DFT results

Bi3SbV4O16 (P2), +1.6% biaxial strain in the (100) plane / r2SCAN meta-GGA / longest distance from V to its first shell of neighbours 1.818 Å / strain normal to the (100) plane -1.169 %
Ba2VO3H (Immm, #71), under 3 GPa pressure / HSE06 hybrid DFT / longest distance from V to its first shell of neighbours 1.991 Å / change in volume -2.803 %